Sc2AgAuSn2S8 (space group Imm2, no. 44)
functional: HSE06
formation energy per atom: -0.98 eV/atom

YMo3WCu3O12 (space group R-3, no. 148)
functional: HSE06
formation energy per atom: -1.65 eV/atom

Y5Bi4Te (space group I4/m, no. 87)
functional: r²SCAN
formation energy per atom: -1.25 eV/atom

ilmenite-type lithium niobate
functional: SevenNet-0 (machine-learned potential)
formation energy per atom: -2.49 eV/atom
measured: LiNbO3 (hexagonal, R3c): formation enthalpy = -1365.2 kJ/mol (298 K)

Cs2SnPbSe6 (space group P1, no. 1)
functional: PET-OMAD-S (machine-learned potential)
formation energy per atom: -0.58 eV/atom

Zr4CuAu3AlGa3 (space group R3m, no. 160)
functional: MACE-MPA-0 (machine-learned potential)
formation energy per atom: -0.43 eV/atom

Cs2MgSnS4 (space group I-42m, no. 121)
functional: GAM
formation energy per atom: -0.87 eV/atom

CdHg2Se3 (space group Cc, no. 9)
functional: WC
remark: doubtful: it includes the strain energy of another functional's geometry
formation energy per atom: -0.33 eV/atom

Sr6Ca6SnSi5 (space group P-6, no. 174)
functional: PET-MAD-S 1.6 (machine-learned potential)
formation energy per atom: -0.56 eV/atom

chalcopyrite copper indium telluride
functional: PET-OMat-S (machine-learned potential)
formation energy per atom: -0.28 eV/atom
measured: formation enthalpy = -107.1 kJ/mol

Mg2SeTe (space group I-42d, no. 122)
functional: r²SCAN
formation energy per atom: -1.25 eV/atom

Ta2Se5 (space group Pmmn, no. 59)
functional: r²SCAN+D3(BJ)
formation energy per atom: -0.54 eV/atom

Ag4Cu (space group C2/c, no. 15)
functional: LDA
remark: doubtful: it includes the strain energy of another functional's geometry
formation energy per atom: 0.10 eV/atom

Pd2AsSe (space group P21/c)
functional: PBEsol
formation energy per atom: -0.34 eV/atom

CoRh4PtNi2 (space group Cm, no. 8)
functional: r²SCAN
formation energy per atom: 0.00 eV/atom

Zr5Ta3Rh (space group Imm2, no. 44)
functional: PET-OMat-S (machine-learned potential)
formation energy per atom: -0.03 eV/atom